Rh3ScGe2 (space group Imma), temperature: 1600 / PET-MAD, by classical dynamics / mean αL (300–1600 K) from uMLIP molecular dynamics 13.1 10⁻⁶/K
Y6Lu5PbO18 (space group Pm), temperature: 1600 / PET-MAD, by classical dynamics / mean αL (300–1600 K) from uMLIP molecular dynamics 11.6 10⁻⁶/K
LaW4Mo2N9 (space group Amm2), temperature: 1600 / PET-MAD, by classical dynamics / mean αL (300–1600 K) from uMLIP molecular dynamics 6.6 10⁻⁶/K